Formula	Symmetry	System	Functional	Remark	Result
trigonal TlMnVCl6 (11-20)	P312	9.5 Å film	r²SCAN	-	mean distance to the nearest neighbour 2.417 Å; distance between the film's outermost nuclei 9.484 Å; shortest distance between two atoms 2.225 Å
hexagonal Au3Cu2Zn3 (10-10)	P-62m	18.1 Å film	r²SCAN	-	mean distance to the nearest neighbour 2.570 Å; distance between the film's outermost nuclei 16.21 Å; shortest distance between two atoms 2.498 Å
tetragonal Sr5AgZn4 (101)	P4/mmm	14.9 Å film	GGA-PBEsol	-	mean distance to the nearest neighbour 3.135 Å; distance between the film's outermost nuclei 13.94 Å; shortest distance between two atoms 2.594 Å
monoclinic Ir2Ni8Zn (001)	C2/m	10.9 Å film	r²SCAN	-	mean distance to the nearest neighbour 2.441 Å; distance between the film's outermost nuclei 10.17 Å; shortest distance between two atoms 2.412 Å
η-Ti3N2	R-3m	(11-20) surface, 4.5 Å film	r²SCAN	-	mean distance to the nearest neighbour 1.954 Å; distance between the film's outermost nuclei 2.913 Å; shortest distance between two atoms 1.876 Å
RuAl2	I4/mmm	(001) surface, 12.6 Å film	r²SCAN	-	mean distance to the nearest neighbour 2.574 Å; distance between the film's outermost nuclei 11.02 Å; shortest distance between two atoms 2.561 Å
orthorhombic Hg4ZnSe2Te3 (100)	Imm2	8.9 Å film	r²SCAN	-	mean distance to the nearest neighbour 2.641 Å; distance between the film's outermost nuclei 7.763 Å; shortest distance between two atoms 2.405 Å
monoclinic Ga2Se2S3	Cm	-	HSE	doubtful: two programs disagree under PBEsol	mean distance to the nearest neighbour 2.323 Å
beta-PtO2 (001)	-	6.3 Å film	r²SCAN	-	mean distance to the nearest neighbour 1.951 Å; distance between the film's outermost nuclei 4.854 Å; shortest distance between two atoms 1.939 Å
CaAl2Si2-type BaMg2As2 (11-20)	-	8.9 Å film	HSE	-	mean distance to the nearest neighbour 2.750 Å; distance between the film's outermost nuclei 6.740 Å; shortest distance between two atoms 2.596 Å
Ba2CaS3	Immm	(100) surface, 8.6 Å film	HSE	-	mean distance to the nearest neighbour 2.853 Å; distance between the film's outermost nuclei 6.556 Å; shortest distance between two atoms 2.670 Å
Ag2CrO2	-	(10-10) thin film, about 10 Å thick, with Au for the outermost Ag	GGA-PBEsol	-	mean distance to the nearest neighbour 2.038 Å; height between the outermost atoms 9.250 Å; distance from a replaced site to the nearest atom of the rest of the film 2.334 Å
tetragonal AgCu2Al4 (100)	I4mm	6.9 Å film	GGA-PBEsol	doubtful: the cell's symmetry or starting geometry may have kept it from a lower structure	mean distance to the nearest neighbour 2.573 Å; distance between the film's outermost nuclei 6.912 Å
BaIrSnGe	P4/nmm	(100) surface, 8.4 Å film	r²SCAN	-	mean distance to the nearest neighbour 2.740 Å; distance between the film's outermost nuclei 7.340 Å; shortest distance between two atoms 2.390 Å
tetragonal BaMgAg (100)	I4/mmm	7.1 Å film	r²SCAN	-	mean distance to the nearest neighbour 3.055 Å; distance between the film's outermost nuclei 4.826 Å; shortest distance between two atoms 2.763 Å
tetragonal LiBaBi (100)	P4/nmm	10.0 Å film	GGA-PBEsol	-	mean distance to the nearest neighbour 3.013 Å; distance between the film's outermost nuclei 7.571 Å; shortest distance between two atoms 2.766 Å
Sn4GeTe5	I4	(100) surface, 19.7 Å film	HSE	-	mean distance to the nearest neighbour 2.908 Å; distance between the film's outermost nuclei 19.01 Å; shortest distance between two atoms 2.752 Å
orthorhombic Mn6Rh5Pd (010)	Cmmm	19.1 Å film	GGA-PBEsol	-	mean distance to the nearest neighbour 2.566 Å; distance between the film's outermost nuclei 17.10 Å; shortest distance between two atoms 2.476 Å
orthorhombic Ba3SiCl2 (100)	Immm	9.4 Å film	r²SCAN	-	mean distance to the nearest neighbour 3.102 Å; distance between the film's outermost nuclei 7.222 Å; shortest distance between two atoms 3.047 Å
orthorhombic HfRuSi (010)	Pnma	4.0 Å film	r²SCAN	-	mean distance to the nearest neighbour 2.477 Å; distance between the film's outermost nuclei 2.633 Å; shortest distance between two atoms 2.428 Å
TaMo2CN2	P-6m2	(11-20) surface, 7.2 Å film	r²SCAN	-	mean distance to the nearest neighbour 2.111 Å; distance between the film's outermost nuclei 5.703 Å; shortest distance between two atoms 2.032 Å
monoclinic PdAu3In2 (001)	C2/m	8.9 Å film	GGA-PBEsol	-	mean distance to the nearest neighbour 2.779 Å; distance between the film's outermost nuclei 6.934 Å; shortest distance between two atoms 2.743 Å
tetragonal TaWGe2Si2 (110)	P4/mmm	6.9 Å film	r²SCAN	-	mean distance to the nearest neighbour 2.583 Å; distance between the film's outermost nuclei 4.908 Å; shortest distance between two atoms 2.445 Å
monoclinic Ba2N2F (010)	C2/c	6.2 Å film	r²SCAN	-	mean distance to the nearest neighbour 2.079 Å; distance between the film's outermost nuclei 4.810 Å; shortest distance between two atoms 1.248 Å
rhombohedral RuIr3 (10-10)	R-3m	7.8 Å film	r²SCAN	-	mean distance to the nearest neighbour 2.627 Å; distance between the film's outermost nuclei 6.799 Å; shortest distance between two atoms 2.541 Å
rhombohedral Pb2Cd2SnSe5 (010)	R-3m	8.4 Å film	HSE	-	mean distance to the nearest neighbour 2.713 Å; distance between the film's outermost nuclei 7.128 Å; shortest distance between two atoms 2.625 Å
hexagonal YPt2Sn (10-10)	P63/mmc	3.9 Å film	r²SCAN	-	mean distance to the nearest neighbour 2.674 Å; distance between the film's outermost nuclei 2.458 Å; shortest distance between two atoms 2.653 Å
trigonal BaCaZn2Ge2 (11-20)	P-3m1	4.3 Å film	GGA-PBEsol	-	mean distance to the nearest neighbour 2.708 Å; distance between the film's outermost nuclei 3.603 Å; shortest distance between two atoms 2.480 Å
orthorhombic InGaAlP3 (110)	Cmc21	11.6 Å film	HSE	-	mean distance to the nearest neighbour 2.361 Å; distance between the film's outermost nuclei 11.10 Å; shortest distance between two atoms 2.266 Å
orthorhombic MgScNi (001)	Cmcm	3.8 Å film	r²SCAN	-	mean distance to the nearest neighbour 2.505 Å; distance between the film's outermost nuclei 1.845 Å; shortest distance between two atoms 2.467 Å
tetragonal NbAu2Zn3 (101)	P4/mmm	8.3 Å film	r²SCAN	-	mean distance to the nearest neighbour 2.634 Å; distance between the film's outermost nuclei 7.628 Å; shortest distance between two atoms 2.595 Å
Mo2Cr	P-3m1	(0001) surface, 7.9 Å film	r²SCAN	-	mean distance to the nearest neighbour 2.493 Å; distance between the film's outermost nuclei 6.566 Å; shortest distance between two atoms 2.437 Å